SbGaSe2Te (Cm, monoclinic), +2.4% [001] uniaxial strain | PBE+D3(BJ) | theoretical band gap: 0.0 eV
Sr4HfCr3O12 (Cmmm, orthorhombic) | PBE+U | lattice constant a: 7.813 Å | lattice constant b: 15.71 Å | lattice constant c: 4.020 Å
Sr2AlTaO6 (strontium aluminum tantalate) (P4/mmm, tetragonal), under an applied pressure of 6 GPa | r²SCAN | lattice constant a: 3.897 Å | lattice constant c: 7.716 Å | density: 6.790 g/cm³ | mean distance to the nearest neighbour: 2.061 Å | shortest distance from Ta to its first shell of neighbours: 1.948 Å | longest distance from Ta to its first shell of neighbours: 1.948 Å
Pb3Ti2SnO9 (Cm), +4.5% shear strain between [001] and [010] | optB86b-vdW | hole mass (harmonic mean over directions): 0.574 m_e